Calculated properties

| crystal | system | theory | Bader charge of B (mean over 4 atoms 3.3 Å from the defect's centre) [e] | Bader charge of N (one atom 3.3 Å from the defect's centre) [e] | Bader charge of B (mean over 2 atoms 3.7 Å from the defect's centre) [e] |
|---|---|---|---|---|---|
| hexagonal BN | N_{B}-N_{B} pair, 0 charge state, lattice parameters fixed at experimental values | r²SCAN | 2.21 | -2.21 | 2.21 |